DFT results

Calculations on the SiH₃SiH₂–H bond-breaking step Si₂H₆* → SiH₃SiH₂* + H* on Si-terminated CoSi₂(111) with 1.8 PF₃ nm⁻² preadsorbed (slab area 1.12 × 10⁻¹⁴ cm² per cell) with r2SCAN+rVV10//rev-vdW-DF2 (remark: the same calculation in rev-vdW-DF2 missed its lab check on clean surfaces' barriers; the barrier may be far too high, as the top wasn't joined to the reactant; no saddle, as the path falls straight to the products) yield an energy of the proposed path's top above the adsorbed reactant of 0.16 eV.
Calculations on the reaction AlH(CH3)2* → AlH(CH3)* + CH3* on Al-terminated RuAl(100) precovered with 3.1 (Cp) per nm² (slab area 1.61 × 10⁻¹⁴ cm² per cell) with RPBE//rev-vdW-DF2 (remark: an adsorbed state may be short-lived; no saddle, and the path may rise further) yield an energy of the proposed path's top above the adsorbed reactant of 0.95 eV.